DFT results

## the aqueous cleavage of the Ge-H bond of Ge(SiH3)F2-H (a cluster model of SiGe) by OH⁻, 3 further explicit waters, etchant at 1 mol/L, associative path
DLPNO-CCSD(T)/CBS//B3LYP-D4 plus ωB97M-V/SMD solvation results
remark: this method missed its lab check; rough, as its top isn't a saddle; ωB97M-V's barriers for Ge and SiGe are far above those from measured etch rates
Gibbs energy barrier at 25 °C (largest rise from the reactants or any minimum reached first): 133.7 kJ/mol
log10 of the Eyring rate per bond in s⁻¹ (25 °C, 1 mol/L of etchant): -10.6

## hydroxylated (1̄11) face of monoclinic-phase HfO₂ bearing 2.3 terminal and 2.3 bridging OH groups per square nanometer, C atom (bonded to 3 F and C; one of 2 alike) of intact adsorbed hexafluoroacetylacetone (enol), adsorption density 0.76 nm⁻²
HSE06 ΔSCF on r2SCAN+rVV10 geometries results
remark: not checked against measurements; at best metastable, as a reacted form is lower; a bond of the surface opens
core-level C 1s binding-energy shift (relative to C bonded to 3 F and C in gaseous Hhfac, 1.34, 1.34, 1.34 and 1.52 Å from its heavy neighbours): -1.58 eV

## hydroxylated hexagonal La2O3(0001), with 10.0 OH per nm², S atom (in C2H5S; bonded to C, and to 2 La of the surface; accepting an H bond from O) of the adsorbed product of the step OH* + EtSH → SEt* + H2O, coverage 0.83 per nm²
PBEsol ΔSCF on r2SCAN+rVV10 geometries results
remark: not checked against measurements; one of several forms of this termination; the surface is metastable, as it has a lower form; the product may have lower forms; a little less sure, as it converged slowly
core-level S 2p3/2 binding-energy shift (relative to S bonded to H and C in gaseous EtSH): -4.06 eV

## gas-phase reaction Ru(MeCp)2 → Ru(MeCp) + MeCp
r2SCAN-D4//PBE0-D3(BJ) results
remark: not checked against measurements
bond dissociation enthalpy at 298 K: 562.0 kJ/mol

## c-silicon, nitrogen substitutional
r2SCAN results
unpaired electrons (charge 0): 1
unpaired electrons (charge -1): 0.0
local moment on the N atom (charge 0, in its PAW sphere): 0.06 μB

## a 6-atom Sb cluster on bare GaN(10-10), unreacted with the surface
HSE06+D3(BJ)//r2SCAN+rVV10 results
remark: the same calculation in r2SCAN+rVV10 missed its lab check; a larger cell may hold a lower, longer shape; the flat form isn't level
energy of the heaped or upright form less the flat-lying form: -0.53 eV

## gaseous Ge(tBu)Cl3⁻, doublet, anion of: (tert-butyl)trichlorogermane
ωB97X-D3(BJ) results
Hirshfeld charge on the Ge atom: 0.25 e
Hirshfeld charge on the tert-butyl ligand: -0.27 e
least positive Hirshfeld charge on one Cl atom: -0.36 e
most positive Hirshfeld charge on one Cl atom: -0.26 e
Hirshfeld spin population on the Ge atom: 0.45
Hirshfeld spin population on the tert-butyl ligand: 0.09

## Si–Si bond-breaking reaction in H2O solution between the HF₂⁻ anion and an edge SiH₂-Si unit of the H-saturated Si10 cage representing a silicon (100) facet, associative pathway, 3 additional explicit waters, etchant concentration 1 mol/L
LC-ωPBE-D3(BJ)/SMD//B3LYP-D4 results
remark: this method missed its lab check; rough, as its top isn't a saddle; B3LYP-D4 and ωB97M-V disagree, so the saddle may be misplaced
Gibbs energy barrier at 25 °C (largest rise from the reactants or any minimum reached first): 122.1 kJ/mol
log10 of the Eyring rate per bond in s⁻¹ (25 °C, 1 mol/L of etchant): -8.6

## an isolated pair of neutral Y and Ru atoms, lowest electronic state found, relative to the separate atoms
scalar-relativistic LDA results
remark: not checked against measurements
interaction energy (0.3 Å apart): 10285.2 eV
interaction energy (0.35 Å apart): 6964.2 eV
interaction energy (0.4 Å apart): 4953.8 eV
interaction energy (0.45 Å apart): 3479.3 eV
interaction energy (0.5 Å apart): 2494.8 eV
interaction energy (0.6 Å apart): 1393.5 eV

## oxygen vacancy (V_O) in amorphous gallium zinc oxide with Ga:Zn = 2:1
HISS results
remark: a learned potential made the glass; not checked against measurements
standard deviation over sites of the transition level (+2/0): 0.32 eV
standard deviation over sites of the transition level (+2/0, after any downhill hop at each charge): 0.38 eV
standard deviation over sites of the transition level (+2/0, with both charges kept at one site): 0.31 eV

## hydrolysis of the Si–C bond in Si(OH)₃-CH₂SiH₃ (a cluster model of SiC or SiCO) by water in aqueous solution, 1 further explicit water, in pure water, direct path with no adduct
ωB97M-V/SMD//B3LYP-D4 results
remark: this method missed its lab check
electronic energy of the reactant complex relative to the separated reactants: -36.4 kJ/mol
electronic energy of the transition state relative to the separated reactants (Si-O forms, Si-C breaks and H transfer): 158.5 kJ/mol
electronic energy of the product complex relative to the separated reactants: -104.1 kJ/mol

## ZrO₂ (polar orthorhombic Pca2₁) doped with Sr on 6.25% of the cation sublattice and charge-balanced by vacancies on 3.12% of O sites, (111) film, 0% epitaxial strain, one Zr₃₀Sr₂O₆₂ SQS supercell
r2SCAN+rVV10 results
volume per cation site: 34.42 Å³
mean polar displacement of the anions from their fluorite sites: 0.277 Å
mean in-plane stress (positive if tensile): 0.0 GPa